Calculated properties

compound & case & theory & remark & result \\
\hline
methyl-terminated amorphous SiO$_{2}$ with residual OH (2.8 Si-CH$_{3}$ and 1.4 OH per nm²), a model of SiOCH & triethylaluminium adsorbed on a full inhibitor layer of (dimethylamino)trimethylsilane (bound by SiMe3(NMe2) + H* → SiC3H9* + C2H7N; 0.7 per nm²), A = 1.45 nm² per cell & r²SCAN+rVV10 & one patch of a glass that a learned potential made; the slab may have a lower form & nearest-neighbor distance from the molecule's Al to surface O 2.11 Å; height of the precursor Al atom above the topmost heavy atom of the undisturbed layer -1.3 Å; Bader net charge of the adsorbate 0.03 e \\
amorphous Al$_{2}$O$_{3}$ with 7.2 OH/nm² & trimethylaluminium adsorbed, A = 1.11 nm² per cell & r²SCAN+rVV10 & includes a surface proton's move; one patch of a glass that a learned potential made; the slab has a lower form & nearest-neighbor distance from the molecule's Al to surface O 1.90 Å; Bader net charge of the adsorbate 0.04 e \\